DFT results

Hg2Cd2Se3Te (P-4m2) was studied in MS1, where its E_form equals -0.41 eV per atom.